Task: estimate the ωB97X-D3(BJ) result for the product complex of the gas-phase ligand exchange TiCl4 + Al(C2H5)3 → Ti(C2H5)Cl3 + Al(C2H5)2Cl (singlet).
Answer: r(Ti–Cl) of the scissile bond 2.47 Å, Ti-Cl MBO (bond broken on reaction) 0.60, r(Al–C) of the scissile bond 4.11 Å, Al-C MBO (bond broken on reaction) 0.00, titanium–carbon distance for the bond that the reaction forms 2.00 Å and MBO(Ti–C) for the bond formed during the reaction 1.19

Task: estimate the r2SCAN+rVV10 result for polar orthorhombic (Pca21) HfO2 with Ba on 3.12% of the cation sites and compensating vacancies on 1.56% of the O sites (stress-free, one quasi-random Hf31BaO63 cell, uniform polarization reversal through the tetragonal structure) (remark: not checked against measurements).
Answer: polarization reversal barrier 85.6 meV per formula unit, total energy change on polarization reversal with the dopant configuration frozen 53.6 meV per formula unit and spontaneous polarization P_s (half the switched charge along c) 48.6 μC cm⁻²